Relaxed structures from a DFT study of the C11b WSi2(110) / 7 atomic planes of N-terminated rock-salt TaN(111) / C11b WSi2(110) junction

They can include metastable forms and reference structures, such as a clean host or a free molecule. Learned potentials proposed many of the starting structures, and made any amorphous part.

One of the parted halves (28 N, 30 Si, 21 Ta and 15 W atoms), relaxed in r2SCAN with the first 18 atoms held:
94
Lattice="7.9443 0 0 -3.9721 6.9163 0 0 0 43" pbc="T T F"
Si 1.307 0 6.5
W 3.972 0 6.5
Si 6.637 0 6.5
W 0 2.305 6.5
Si 2.665 2.305 6.5
Si 5.279 2.305 6.5
Si -1.307 4.611 6.5
Si 1.307 4.611 6.5
W 3.972 4.611 6.5
W 0 0 8.759
Si 2.665 0 8.759
Si 5.279 0 8.759
Si -1.307 2.305 8.759
Si 1.307 2.305 8.759
W 3.972 2.305 8.759
W 0 4.611 8.759
Si 2.665 4.611 8.759
Si 5.279 4.611 8.759
W 3.973 0.015 11.015
W 0 2.306 11.005
Si 2.672 2.308 11.008
Si 5.27 2.303 11.009
Si -1.306 4.613 11.02
Si 1.313 4.615 11.017
W 3.971 4.593 11.019
Si -2.669 6.913 11.016
Si 2.66 6.913 11.015
Si 1.33 2.303 13.209
Si 6.612 2.312 13.207
W -0.003 4.646 13.249
W 3.977 6.887 13.241
W 3.968 2.301 13.327
Si 2.675 4.617 13.328
Si 5.278 4.615 13.288
Si -1.31 6.911 13.269
Si 1.303 6.914 13.316
W -0.002 2.303 15.299
Si 2.531 2.156 15.538
Si 5.383 2.42 15.522
Si -1.218 4.617 15.532
Si -2.751 6.909 15.53
Si 6.54 0.104 15.566
Si 1.414 4.523 15.565
W 3.95 4.674 15.632
W 0.028 6.874 15.634
N 5.001 3.211 17.129
N 5.685 0.285 17.215
N 2.877 1.358 17.178
N 2.26 4.382 17.206
N -0.601 5.259 17.189
N -3.31 6.257 17.182
N 0.003 2.305 17.402
Ta 6.236 1.969 18.519
Ta 3.402 2.971 18.493
Ta 0.56 3.95 18.547
Ta -2.266 4.944 18.489
Ta 2.846 5.925 18.496
Ta -0.004 6.913 18.532
Ta 1.154 1.005 18.553
N 5.665 0.286 19.841
N 5.069 3.296 19.802
N 2.302 4.311 19.834
N 2.881 1.355 19.942
N -3.406 6.242 19.863
N 0.023 2.346 19.974
N -0.535 5.268 19.955
Ta -1.747 6.584 21.147
Ta 4.773 1.676 21.23
Ta 7.317 0.684 21.26
Ta 1.765 2.815 21.32
Ta -1.291 3.622 21.316
Ta 4.03 4.628 21.287
Ta 1.337 5.575 21.314
N 4.007 0.024 22.475
N 1.229 1.037 22.485
N 3.468 2.836 22.502
N 0.462 4.011 22.51
N -2.204 5.166 22.621
N 6.329 1.908 22.686
N 2.987 6.104 22.676
Ta 5.13 3.377 23.742
Ta 2.313 4.322 23.696
Ta 0.068 2.415 23.927
Ta 2.911 1.39 24.045
Ta -0.43 5.28 23.985
Ta 5.798 0.404 24.183
Ta -3.331 6.24 24.178
N 4.6 1.715 24.918
N 1.769 2.674 24.868
N -1.108 3.676 24.859
N 4.021 4.625 24.903
N 1.226 5.657 24.929
N -1.574 6.645 24.943
N 7.505 0.75 25.004

One of the parted halves (30 Si and 15 W atoms), relaxed in r2SCAN with the first 18 atoms held:
45
Lattice="7.9443 0 0 -3.9721 6.9163 0 0 0 43" pbc="T T F"
Si 0.833 1.016 33.636
Si 3.448 1.016 33.636
W 6.112 1.016 33.636
Si -0.525 3.322 33.636
W 2.14 3.322 33.636
Si 4.805 3.322 33.636
W -1.832 5.627 33.636
Si 0.833 5.627 33.636
Si 3.448 5.627 33.636
Si -0.524 1.016 35.895
W 2.14 1.016 35.895
Si 4.805 1.016 35.895
W -1.832 3.322 35.895
Si 0.833 3.322 35.895
Si 3.448 3.322 35.895
Si -3.139 5.627 35.895
Si -0.525 5.627 35.895
W 2.14 5.627 35.895
Si -0.56 1.019 26.833
Si 4.848 1.017 26.833
Si 0.878 3.324 26.833
Si 3.412 3.324 26.833
Si -3.096 5.63 26.833
Si -0.561 5.629 26.832
W 2.144 1.019 26.989
W -1.829 3.324 26.989
W 2.143 5.629 26.989
Si 0.832 1.019 29.1
Si 3.454 1.018 29.1
Si -0.518 3.324 29.1
Si 4.804 3.324 29.101
Si 0.832 5.629 29.1
Si 3.454 5.629 29.101
W 6.115 1.018 29.155
W 2.143 3.324 29.155
W -1.829 5.629 29.155
Si -0.513 1.017 31.378
W 2.142 1.017 31.392
Si 4.797 1.017 31.377
W -1.83 3.323 31.392
Si 0.825 3.323 31.377
Si 3.459 3.323 31.377
Si -3.147 5.628 31.377
Si -0.513 5.628 31.377
W 2.142 5.628 31.392
